orthorhombic Ta₄NbMo₃ [Pmmm]; DFT-HSE06; density of states within about 0.4 eV of the Fermi level: 0.805 states/eV per atom
Sc4Rh7Ge6 [Im-3m], Hf substituting for Sc, 1 in 8; PET-OMat-S (machine-learned potential); substitution energy: 0.3 eV
orthorhombic KNaC₂ [Pnma], Sr dopant on a K site (Sr_K), 1 in 8; DFT-HSE06; calculated widest gap near the Fermi level: 4.309 eV; calculated gap between filled and empty levels: 0.346 eV; net spin moment of the cell: 1 μB; largest spin moment on one atom: 0.117 μB
trigonal Y₂CF₂ [P-3m1], (11-20) surface plane, 5.4 Å film; WC (remark: doubtful: it includes the strain energy of another functional's geometry); surface energy: 1.8 J/m²
tetragonal SrAuN [P4/nmm]; DFT-PBEsol; volume: 18 Å³ per atom
monoclinic PbSn₃S₄ [Pm], Cl dopant on a S site (Cl_S) (site 3 of 4), 1 in 16; DFT-HSE06 (remark: doubtful: it includes the strain energy of another functional's geometry); substitution energy: 0.3 eV
trigonal Cs₂NaFeH₆ [P-3m1]; DFT-PBEsol; density of states within about 0.2 eV of the Fermi level: 0.664 states/eV per atom; spin polarisation near the Fermi level: -100 %; largest spin moment on one atom: 0.919 μB
CaRh3Ge2 [P6/mmm]; DFT-r2SCAN; volume: 17 Å³ per atom
tetragonal Nb₂Al [I4/mcm], Zn dopant on an Al site (Zn_Al), 1 in 16; DFT-HSE06; substitution energy: 0.7 eV
trigonal HfSnSe₂Te₂ [P-3m1], neutral Sn-on-Se antisite (Sn_Se), 24-atom cell, from the pure elements; r²SCAN+D3(BJ); formation energy: 1.9 eV
monoclinic ZrNbSn₂Te₈ [Pm]; BEEF-vdW (remark: doubtful: it includes the strain energy of another functional's geometry); formation energy: -0.3 eV per atom
Mg2NiSO3 [Amm2]; DFT-r2SCAN; density: 4.022 g/cm³; mean distance to the nearest neighbour: 1.991 Å; lattice constant a: 2.955 Å; lattice constant b: 9.067 Å; lattice constant c: 5.774 Å; mean distance from O to its 4 nearest neighbours: 2.039 Å
rhombohedral Ta₂Nb₅ [R-3m]; DFT-PBEsol; lowest optical phonon at the zone centre (negative if imaginary): 89.38 cm⁻¹
Sc2RuIn [P4/mmm], (110) surface, 4.6 Å film; DFT-PBEsol; work function: 4.0 eV
cubic TaNbVW [F-43m], (110) surface plane, 4.5 Å film; HISS+SOC; density of states within about 0.2 eV of the Fermi level: 0.957 states/eV per atom
tetragonal CaRhAl₅ [P4/mmm]; LDA (VWN); density of states within about 0.4 eV of the Fermi level: 0.354 states/eV per atom
monoclinic PbSnSSe [P2₁/m], Br dopant on a Se site (Br_Se), 1 in 8; DFT-HSE06 (remark: doubtful: it includes the strain energy of another functional's geometry); substitution energy: 0.3 eV
tetragonal Mn₂FePtNi₂ [P4mm]; DFT-HSE06 (remark: doubtful: it includes the strain energy of another functional's geometry); formation energy: -0.4 eV per atom
Ta2NbC3 [P-3m1], (10-10) surface, 8.2 Å film; optB88-vdW; work function: 4.1 eV
tetragonal Cd₄Sn₃GeAs₈ [I-4m2]; DFT-HSE06; calculated band gap: 0.0 eV
tetragonal Ti₂ZnGa [P4/mmm], neutral Ga-on-Zn antisite (Ga_Zn), 32-atom cell; BEEF-vdW; density of states within about 0.4 eV of the Fermi level: 0.859 states/eV per atom
TiP2O6F2 [P-3], sheet, 2 layers; r²SCAN+D3(BJ); electron affinity: 5.1 eV
tetragonal CaPtPdGa₂ [P4/nmm], neutral Ga-on-Pd antisite (Ga_Pd), 30-atom cell; HISS; density of states within about 0.4 eV of the Fermi level: 0.377 states/eV per atom
MnP-type RhSb; r²SCAN+SOC; calculated band gap: 0.0 eV